| Crystal | Space group | System | Method | Result | expt. |
|---|---|---|---|---|---|
| VMnB3 | Cmcm | (111) surface | DFT-r2SCAN | work function 4.7 eV | - |
| monoclinic LaMo₂SbO₉ | C2/c | substitutional Ni on the Sb site | the study of a defect in HSE06 (with r2SCAN's lattice and size correction) | defect's donor level by HSE06, below the conduction-band bottom 4.07 eV; defect's acceptor level by HSE06, above the valence-band top 0.91 eV; defect's deepest level by HSE06, from the nearer band edge 0.91 eV | - |
| tetragonal CuIn₂PS₂ | I4̄m2 | - | DFT-r2SCAN | elongation of the equilibrium shape 1; flatness of the equilibrium shape 2.03; share of the equilibrium shape on its main form of face 41 %; mean surface energy of the equilibrium shape 0.47 J/m²; formation energy of a 5 nm particle -0.443 eV per atom; sphericity of the equilibrium shape 0.83 | - |
| zinc-blende ZnS | F-43m | (110) surface | RPBE | adsorption energy of C by RPBE 5.08 eV | - |
| orthorhombic Ho₂Hg₃Pb₃(112) | Pmmm | - | RPBE | adsorption energy of H by RPBE 0.13 eV | - |
| CuAl2-type Ta₂Ni(100) | I4/mcm | no spin | DFT-r2SCAN | work function 3.7 eV | - |
| monoclinic AgVI₃ | C2/m | - | r2SCAN+U+rVV10 | energy of formation -0.5 eV/atom | - |
| orthorhombic LiFeTiO₄ | Imma | - | r2SCAN+U | largest atomic moment 3.98 μB; magnetisation 0.00 T; lead of parallel spins over the best other order -15 meV per magnetic atom | LiFeTiO4 (spinel, Fd-3m): saturation moment per atom 0.02 μB (quenched from 1000 °C) |